r²SCAN gives TiTa<sub>6</sub>Nb (space group Amm2) a ΔE<sub>f</sub> of 0.0 eV atom⁻¹. r2SCAN+U+rVV10 gives C6H12CuN6O10 (space group P-1) a ΔE<sub>f</sub> of -0.5 eV atom⁻¹. r²SCAN predicts that Cs<sub>6</sub>BaF<sub>8</sub> (space group Fm-3m) has a ΔE<sub>f</sub> of -3.1 eV atom⁻¹. r²SCAN gives BaAu<sub>2</sub>O<sub>2</sub> (space group I4<sub>1</sub>/amd) a ΔE<sub>f</sub> of -1.3 eV atom⁻¹.